Calculated properties

| crystal | system | method | remark | Si-Cl distance in the transition state (breaking bond) [Å] | magnitude of the transition state's imaginary frequency (rigid slab) [cm-1] | net Bader charge on the adsorbate in the transition state [e] | zero-point correction to the forward barrier [eV] |
|---|---|---|---|---|---|---|---|
| reaction Si2Cl6* → SiCl2SiCl3* + Cl* on Si-terminated PtSi(011) (axes b < a < c) precovered with 3.8 PF3 per nm² | 1.58 nm² cell | rev-vdW-DF2 | the layer has a lower arrangement that the search missed; the surface itself rearranges; DFT didn't follow the whole path | 2.68 | 41 | -0.49 | -0.01 |
| Si2Cl6* → SiCl2SiCl3* + Cl* on Ni/Si-terminated NiSi(111) with 0.6 iPr-dad per nm² | 1.54 nm² cell, iPr-dad: 1,4-diisopropyl-1,4-diazabutadiene | rev-vdW-DF2 | - | 2.20 | 123 | -0.39 | -0.03 |
| bond scission in SiH3Cl* giving SiH3* + Cl* on Si-terminated tetragonal WSi2(112) after adsorption of an additional 14.5 Si atoms nm⁻² | 1.24 nm² cell | rev-vdW-DF2 | the search may have missed a lower arrangement of the layer | 2.29 | 150 | -0.18 | -0.02 |
| step in which adsorbed cyclo[CH(SiCl3)CHCHCHCH] gives up Cl to the Mo/Si-terminated MoSi2(110) surface of tetragonal MoSi2, leaving cyclo[CH(SiCl2)CHCHCHCH]* | - | rev-vdW-DF2 | the barrier may be far too high, as the path may not begin at the reactant's lowest pose; DFT didn't follow the whole path; the saddle is mainly another motion than the bond's breaking | 2.12 | 74 | -1.19 | -0.02 |
| adsorbed SiH2Cl2 → adsorbed SiH2Cl + adsorbed Cl on Co/Si-terminated CoSi(100) bearing 3.2 Me-amd ligands per nm² | 1.56 nm² cell, Me-amd: N,N'-dimethylacetamidinate | rev-vdW-DF2 | the layer has a lower arrangement that the search missed | 2.52 | 54 | -0.73 | -0.01 |